Within r²SCAN+rVV10, one O atom on free-standing monolayer 1H-MoS2 with one S vacancy in the upper face (where it lands from above) is found to have a height above the sheet's mid-plane of 1.04 Å, a Bader charge of O of -1.04 e, a magnetic moment in the PAW sphere of O of 0.00 μB, a shortest distance from the guest O to the sheet's Mo of 2.07 Å, a largest displacement of an atom of the sheet of 0.07 Å and a net spin moment of 0.00 μB.